Simulation summary

Compound & Symmetry & Theory & Volume [Å³/atom] \\
\hline
tetragonal Mn₂NiCu & I4/mmm & DFT-r2SCAN & 12.3 \\
orthorhombic Mo₅P₃ & Amm2 & r2SCAN+rVV10 & 14.8 \\
rhombohedral ZrW & R3̄m & DFT-r2SCAN & 19.3 \\
orthorhombic MoCrC & Pna2₁ & DFT-r2SCAN & 11.5 \\